Calculated properties

According to rev-vdW-DF2//r²SCAN+rVV10, the reaction Ru(dmbd)(CO)3 → Ru(dmbd)(CO)2* + CO* (Ru(dmbd)(CO)3 = tricarbonyl(2,3-dimethylbutadiene)ruthenium) at a full inhibitor layer of trimethoxy(propyl)silane (bound by Si(nPr)(OMe)3 → SiC6H15O3* + ½ H2; 1.9 per nm²), less one molecule per cell, on clean Ru(0001) (supercell area of 1.57 nm²) (remark: not checked against measurements; from a constrained structure, not a true saddle) has a transition-state energy relative to the separated reactants of -3.25 eV.

According to r²SCAN+rVV10, the reaction Ru(tmm)(CO)3 → Ru(tmm)(CO)2* + CO (Ru(tmm)(CO)3 = tricarbonyl(trimethylenemethane)ruthenium) at a full inhibitor layer of (3-aminopropyl)triethoxysilane (bound by APTES + H* → SiC7H18NO2* + C2H6O; 1.4 per nm²) on a-SiO2 with a surface OH coverage of 4.1 per nm² (supercell area of 1.45 nm²) (remark: not checked against measurements; from a constrained structure, not a true saddle; one patch of a glass that a learned potential made; the slab has a lower form) has a transition-state energy relative to the separated reactants of 1.62 eV, an activation barrier relative to the adsorbed state of 2.26 eV and a change in transition-state energy on inhibition, inhibited minus uninhibited, most favourable site on each surface of 0.59 eV.

According to optB88-vdW//r²SCAN+rVV10, the reaction RuO4 → RuO4* (in which the surface's Si-N bond parts) at a full inhibitor layer of benzenethiol (bound by PhSH + NH2* → C6H5S* + NH3; 3.4 per nm²), less one molecule per cell, on NH2/NH-terminated amorphous Si3N4 (4.3 NH2/nm², 4.3 NH/nm²) (supercell area of 1.16 nm²) (remark: not checked against measurements; a higher saddle may lie on the way; from a constrained structure, not a true saddle; its edge-sharing tetrahedra may be unusually reactive; one patch of a glass that a learned potential made; the slab has a lower form) has a transition-state energy relative to the separated reactants of 2.11 eV, an activation barrier relative to the adsorbed state of 2.71 eV and a change in transition-state energy on inhibition, inhibited minus uninhibited, most favourable site on each surface of 1.93 eV.

At the r²SCAN+rVV10 level, the reaction Mo(CO)6 → Mo(CO)5* + CO at a full inhibitor layer of benzotriazole (bound by benzotriazole + OH* → C6H4N3* + H2O; 3.6 per nm²) on a-Al2O3 with a surface OH coverage of 7.2 per nm² (supercell area of 1.11 nm²) (remark: not checked against measurements; from a constrained structure, not a true saddle; one patch of a glass that a learned potential made; the slab has a lower form) shows a transition-state energy relative to the separated reactants of 5.12 eV and an activation barrier relative to the adsorbed state of 5.72 eV.

At the optB88-vdW//r²SCAN+rVV10 level, the reaction Mo(cht)(CO)3 → C10H7MoO3* + H* (by C-H scission; Mo(cht)(CO)3 = tricarbonyl(cycloheptatriene)molybdenum) at a full inhibitor layer of trimethoxy(propyl)silane (bound by Si(nPr)(OMe)3 → SiC5H13O2* + CH2O* + ½ H2; 2.0 per nm²), less one molecule per cell, on bare W(110) (1.48 nm² cell) (remark: not checked against measurements; the reference layer relaxed to a lower form) shows a transition-state energy relative to the separated reactants of -3.37 eV, an activation barrier relative to the adsorbed state of 1.41 eV, a change in transition-state energy on inhibition, inhibited minus uninhibited, most favourable site on each surface of 1.35 eV and an energy of the adsorbed products relative to the separated reactants of -4.21 eV.